a-In–Ga–Zn–O with cation ratio In:Ga:Zn = 2:3:1, Ga atom (bonded to 4 O; 3.81 Å from the defect) at an O vacancy holding one H (charge +1; as H on metal; the missing O was bonded to 2 Ga and 1 Zn; nearest metals Ga at 1.7 Å, Zn at 2.2 Å, Ga at 2.2 Å, Zn at 2.8 Å and Ga at 3.2 Å) | LAK on r²SCAN geometries (remark: such values missed their lab check; a learned potential made the glass; includes a lasting rearrangement of the glass) | NQCC C_Q for Ga-71: 20.7 MHz
substitutional N on an O site near the amorphous SiO2/amorphous InGaZnO4 interface, 0.8 Å into the amorphous InGaZnO4 from interface 1, at a site bonded to 1 Ga + 1 In + 1 Si, Fermi level at the VBM of amorphous InGaZnO4, against N2 molecules and O2 molecules | DFT-r2SCAN (remark: one site in one model; includes a wider rearrangement of the stack; not converged with the cell's size; not checked against measurements) | formation energy of the defect with charge q = +3: 1.22 eV | formation energy of the defect with charge q = +2: 2.81 eV
zircon-type HfSiO4, nearest-neighbor F(O)–B(Si) pair, charge -1, spin 1/2, about Cs symmetry, nucleus: Hf with 7 O at 2.09 to 2.32 Å and 1 F at 2.18 Å, 3.39 Å from the atom with the most spin | r²SCAN on HSE06 geometries (remark: this charge is never the stable one) | atomic spin population (Voronoi partitioning): 0.024 electrons
transition state of the gas-phase addition MoO2(acac)2 + NH3 → Mo(NH2O)(acac)2(OH), triplet path; acac: acetylacetonate | ωB97X-D3(BJ) | imaginary frequency ν‡ (absolute value): 1161 cm⁻¹ | r_Mo–N (extra reactant–reactant bond): 2.97 Å | Mayer bond order of the additional Mo–N bond between the two reactants: 0.13 | Σq_Hirshfeld (atoms of reactant 1): -0.41 e | total spin population on the atoms of the first reactant: 1.71
(0001)-oriented hexagonal La2O3 with a hydroxylated surface carrying 10.0 OH sites per nm², C atom (in C6H18N3Ta; bonded to 3 H and N; one of 6 alike) of the adsorbed product of the step O-H* + O-Ta(NMe2)4* → (O)2Ta(NMe2)3* + HNMe2 (earlier: Ta(NMe2)5 binds at O-H and loses NMe2 as HNMe2), coverage = 0.83/nm2 | r²SCAN ΔSCF on r²SCAN+rVV10 geometries (remark: not checked against measurements; one of several forms of this termination; the surface is metastable, as it has a lower form; the product may have lower forms) | initial-state part of the C 1s shift (relative to C bonded to 3 H and N in gaseous Ta(NMe2)5): -0.79 eV
the aqueous cleavage of the Ge-O bond of Ge(OH)3-OSiH3 (a cluster model of SiGe's oxide) by HF, no further explicit waters, etchant at 1 mol/L, associative path | PBE0-D3(BJ)/SMD//B3LYP-D4 (remark: this method missed its lab check; the change with temperature is unreliable) | log10 of the pseudo-first-order Eyring rate constant per bond in s⁻¹ at 80 °C and 1 mol/L etchant: 1.6
F-doped 2H-MoSe2 (P63/mmc, 6.25% of Se sites substituted, 2.0×10²¹ cm⁻³), 3D bulk layered phase, charge-neutral ordered dopants, undoped r2SCAN+rVV10 cell, dopant site with only a mirror plane (m), no spin-orbit | HSE06 on r²SCAN+rVV10 geometries (remark: not checked against measurements; another form is close in energy, and other methods may prefer it) | energy of the conduction-band valley at fractional position 0.25 along the K→H line relative to the conduction-band minimum, undoped host: 0.172 eV | K valley depth below the valence band maximum (undoped host): 0.274 eV | change on doping of the energy by which the K valence valley sits below EV: 0.002 eV
one Re atom on free-standing monolayer 1T-TiS2 with one S vacancy in the upper face | rev-vdW-DF2 on r²SCAN+rVV10 geometries (remark: the same calculation in r2SCAN+rVV10 missed its lab check) | binding energy at the most stable site, relative to the free atom (positive = bound): 5.82 eV | relative energy of the permeation transition state (reference: isolated atom): -4.26 eV | energy of the most strongly bound site measured from the adatom state on the pristine sheet: -0.54 eV | relative energy of the pass-through transition state (zero: adatom on pristine sheet): 1.01 eV